Si(100)-(2×1) surface with all dimers doubly occupied by Br (one per dimer atom), one impact of a neutral 5 eV F atom, incident along the surface normal, aim point 0.1 Å from the topmost Si, trajectory 0.77 Å from Br (2.1 Å above the top) and 0.10 Å from a top Si, T = 0 K | r2SCAN molecular dynamics (remark: one trajectory, not a mean) | total kinetic energy of the atoms remaining at the end of the 541 fs trajectory 1.53 eV | change in potential energy ΔU at the end of the trajectory, t = 541 fs 0.69 eV | E_diss (damping into the surrounding solid, end of the 541 fs run) 0.37 eV
bare Mo(110) slab, one impact of a neutral 25 eV Ne atom, incidence: normal, aim offset: 0.1 Å from the highest Mo, impact parameters: 0.10 Å (Mo, top) and 1.47 Å (Mo, 2.1 Å below top), slab: 0 K | r2SCAN molecular dynamics (remark: one trajectory, not a mean) | total kinetic energy of the atoms remaining at the end of the 297 fs trajectory 4.13 eV | change in potential energy ΔU at the end of the trajectory, t = 297 fs 6.02 eV | E_diss (damping into the surrounding solid, end of the 297 fs run) 2.97 eV